First-principles data

compound & symmetry & case & method & remark & result & measured \\
\hline
Y₂PCl₃ & P4/mmm, No. 123 & germanium replacing phosphorus (Ge_P), substitution level 1/4 & DFT-r2SCAN & - & ΔE_sub 1.59 eV & - \\
ordered Hf₀.₇₅Zr₀.₂₅ & Imm2, No. 44 & - & DFT-PBE & - & ΔEf 0.00 eV/atom & - \\
ordered In₀.₂₅Ga₀.₂₅Al₀.₅Sb & Cm, No. 8 & - & DFT-r2SCAN & - & ΔEf -0.24 eV/atom & - \\
anosovite-type tantalum(V) nitride & - & (001) facet, d_slab = 10.2 Å & DFT-PBEsol & - & average nearest-neighbor distance 1.950 Å; extent of the slab's atomic coordinates along the surface normal 9.024 Å; shortest nearest-neighbor distance 1.843 Å & - \\
BaThTe₄ & C2/m, No. 12 & - & r2SCAN+D3(BJ)-ATM & - & near-Fermi-level density of states (DOS, window half-width ≈ 0.4 eV) 0.109 states/eV per atom & - \\
HfO₂ (hafnia) & P4₂/nmc, No. 137 & - & revPBE & - & ΔEf -3.33 eV/atom & HfO2 (phase not stated): formation enthalpy -271.5 kcal/mol (298 K) \\
MoPBr & R3m, No. 160 & free-standing 2D crystal, layer count 1 & PBE+D3(BJ) & doubtful & ionization energy 3.43 eV & - \\
ordered MgSn₀.₅Ge₀.₅O₃ & R3, No. 146 & neutral antisite magnesium on the germanium sublattice (Mg_Ge), pure-element reservoirs, 40-atom supercell & PW91 & doubtful: it includes the strain energy of another functional's geometry & formation energy 2.11 eV & - \\